{"formula": "Ru(0001)/a-SiO2/Ru(0001) MIM structure with 1.1 added oxygen atoms per nm²", "case": "Ru atom (bonded to 11 Ru at 2.64 to 2.73 Å and 1 Al at 2.77 Å; bonded to the added Al; 2.0 Å into the electrode from the electrode's outer plane) at Al on Ru's site (in the electrode's outer plane) in a stack", "xc": "r2SCAN ΔSCF", "remark": "atoms' shifts narrowly missed their lab check; one small model of the interface", "ΔEB(Ru 3d) relative to the same atom in the defect-free system [eV]": -0.29}